Formula, Space group, Case, Theory, Remark, Result, observed
Sc2AsS, "R-3m, no. 166", -, r2SCAN, -, root-mean-square Fermi velocity 6.92 10⁵ m/s; plasma frequency along a 4.74 eV; plasma frequency along b 4.74 eV; plasma frequency along c 5.17 eV, -
Hf4CN (01-14) surface, "P-3m1, no. 164", -, r2SCAN, -, work function 3.3 eV, -
CuInTeS, "I212121, no. 24", -, r2SCAN+rVV10, -, density 5.58 g/cm³; energy above competing phases 47 meV/atom; cohesive energy 3.53 eV/atom, -
chromium vanadate, "C2/m, no. 12", -, r2SCAN+U, -, free path beyond which half of the heat is carried at 300 K by the Boltzmann equation in r2SCAN+U 35.5 nm; share of the heat-carrying phonons' scattering that is by four-phonon collisions at 300 K by the Boltzmann equation in r2SCAN+U 8.2 %, -
CaCu6Ge2 (10-17) surface, "R-3m, no. 166", -, r2SCAN, -, surface energy 1.1 J/m², -
Ca2AsI, "R-3m, no. 166", "temperature: 600, bands: hse06, doping: 19", "Boltzmann transport at a constant relaxation time (r2SCAN's bands fitted to HSE06's, with spin-orbit coupling)", -, Seebeck coefficient with 10¹⁹ holes per cm³ at 600 K from the bands alone 440 μV/K; conductivity mass with 10¹⁹ holes per cm³ at 600 K 1.76 mₑ; complexity factor with 10¹⁹ holes per cm³ at 600 K 0.8; peak power factor with holes at 600 K for 10 fs 23.5 μW/(cm K²); peak power factor with holes at 600 K for 10 fs along the best axis 36.6 μW/(cm K²); ratio of the best axis's peak power factor with holes at 600 K to the worst axis's at that doping 52.7, -
Cu2Ga2Se3S, C2, -, r2SCAN+rVV10, -, energy of formation -0.6 eV per atom, -
Nb5GaSb2, I4/mcm, -, r2SCAN, -, volume 18 Å³ per atom, -
Ca4GdSe5, "I4/m, no. 87", temperature: 300, r2SCAN, -, share of the heat-carrying phonons' scattering that is by four-phonon collisions at 300 K by the Boltzmann equation in r2SCAN 8.8 %; free path beyond which half of the heat is carried at 300 K by the Boltzmann equation in r2SCAN 67.6 nm, -
SnP2Se6, R3, carriers: holes, "HSE06 without spin-orbit coupling, averaged at 300 K, over all directions", -, mean hole mass in HSE06 without spin-orbit coupling 0.90 mₑ, -
YInTe2, "R-3m, no. 166", -, HSE06, -, energy of formation -1.2 eV per atom, -
NaRh6As4, "P-6m2, no. 187", -, r2SCAN, -, volume 15 Å³ per atom, -
DyTiSi, "P4/nmm, no. 129", -, r2SCAN, -, bulk modulus 95 GPa, -
CuZn2GaTe4, "I-42m, no. 121", -, r2SCANh, -, energy of formation -0.5 eV per atom, -
Mg4ZnSe5, "R3m, no. 160", -, "derived from AMSET without the carriers' screening of phonons (r2SCAN's bands fitted to HSE06's, with spin-orbit coupling), and from the phonons' Boltzmann equation (r2SCAN+rVV10)", -, peak figure of merit with holes at 900 K for the lattice scaled from 300 K 0.084, -
Ti3NbC4, "Cmmm, no. 65", -, "phonons alone in r2SCAN, at 300 K", -, "mean free path of electrons at 300 K in r2SCAN, with any correction for spin-orbit coupling 8.6 nm; phonon-limited resistivity at 300 K in r2SCAN, with any correction for spin-orbit coupling 15.57 μΩ cm", -
orthorhombic bismuth metasilicate, "Cmc21, no. 36", -, DD-RSH-CAM with spin-orbit coupling, -, calculated excess of the least direct gap over the band gap by DD-RSH-CAM 0.00 eV, -
MgCd4S5, "I-4, no. 82", -, r2SCAN+rVV10, -, bulk modulus 62 GPa, -
tetragonal strontium magnesium tungstate (100) surface, -, -, r2SCAN, -, ionization potential 6.0 eV, -
YScO3, Pnma, -, PBE0, -, static permittivity 26, YScO3 (amorphous): static permittivity = 17 (film)
Li4Ba3As4 (100) surface, "Immm, no. 71", -, r2SCAN, -, surface energy 0.7 J/m², -
1T-titanium ditelluride, "P-3m1, no. 164", -, "r2SCAN+D4, for the best-conducting or the mean polarisation", above a zero of ε1 at 0.47 eV that is too damped to count, energy of the lowest plasmon for the best-conducting or the mean polarisation 17.64 eV, -
CaScSbTe, "P63mc, no. 186", -, r2SCAN+rVV10, -, calculated least direct gap 0.99 eV, -
beta-beryllium oxide, -, -, r2SCAN, -, lattice thermal conductivity along a at 300 K by the Boltzmann equation in r2SCAN 160.80 W/(m K); lattice thermal conductivity along b at 300 K by the Boltzmann equation in r2SCAN 160.80 W/(m K); lattice thermal conductivity along c at 300 K by the Boltzmann equation in r2SCAN 296.65 W/(m K); free path beyond which half of the heat is carried at 300 K by the Boltzmann equation in r2SCAN 106.7 nm; mean lattice thermal conductivity with one isotope of each element at 300 K by the Boltzmann equation in r2SCAN 207.76 W/(m K); share of the heat-carrying phonons' scattering that is by four-phonon collisions at 300 K by the Boltzmann equation in r2SCAN 4.3 %, "BeO (P63mc): thermal conductivity = 2.5 W/(cm K), or 250 W/(m K) (approximate); BeO (bromellite, P63mc): thermal conductivity = 370 W/(m K) (in the basal plane)"
Na3Co2AlO6, "C2/m, no. 12", -, r2SCAN+U, -, "electronic permittivity 4.10; lowest optical vibration at Γ 205 cm⁻¹; highest vibration at Γ, with the longitudinal shift 700 cm⁻¹; lowest polar vibration 205 cm⁻¹; static birefringence 0.695", -
Zr4SiC3, "P63/mmc, no. 194", -, r2SCAN, -, mean ε2 of the transitions between bands from 800 to 2500 nm 22.3; mean absorption of a small sphere in water from 700 to 1350 nm 5.31 μm² per μm³; mean absorption of a small sphere in water from 400 to 700 nm 16.1 μm² per μm³, -
SrZrGeO5, "C2/c, no. 15", "temperature: 300, mass of: Sr, mass: 22.0", "Boltzmann equation in r2SCAN, with Sr's mass set to 22", -, "share of the lattice thermal conductivity that is tunnelling between modes at 300 K by the Boltzmann equation in r2SCAN, with one element's mass changed 22.07 %; share of the heat-carrying phonons' scattering that is by four-phonon collisions at 300 K by the Boltzmann equation in r2SCAN, with one element's mass changed 17.7 %; free path beyond which half of the heat is carried at 300 K by the Boltzmann equation in r2SCAN, with one element's mass changed 7.2 nm; lattice thermal conductivity along a at 300 K by the Boltzmann equation in r2SCAN, with one element's mass changed 2.87 W/(m K); lattice thermal conductivity along b at 300 K by the Boltzmann equation in r2SCAN, with one element's mass changed 2.09 W/(m K); lattice thermal conductivity along c at 300 K by the Boltzmann equation in r2SCAN, with one element's mass changed 2.65 W/(m K)", -
Ho6BeS5, C2/m, (11-1) surface, r2SCAN, -, work function 2.3 eV, -
SrCaLaBiO6, "Pc, no. 7", -, Boltzmann equation in r2SCAN+rVV10, -, "share of the lattice thermal conductivity that is tunnelling between modes at 300 K by the Boltzmann equation in r2SCAN 13.75 %; ratio of the lattice thermal conductivity in r2SCAN with dispersion forces at 300 K in the best direction to that in the worst 1.09; lattice thermal conductivity in r2SCAN with dispersion forces at 300 K in the worst direction 2.59 W/(m K); mean width of the phonons, as a share of their frequency, in r2SCAN with dispersion forces at 300 K 3.2 %; mean lattice thermal conductivity at 300 K by the Boltzmann equation in r2SCAN 2.69 W/(m K)", -
Sr4MoO6, "R-3c, no. 167", -, HSE06, -, calculated least direct gap 1.81 eV, -
Bi2O2Se, I4/mmm, (112) surface, r2SCAN, -, surface energy 0.5 J/m², -
Rb3ErO3, "C2/m, no. 12", -, an optimally tuned hybrid, 4f levels left out, calculated band gap 4.7 eV, -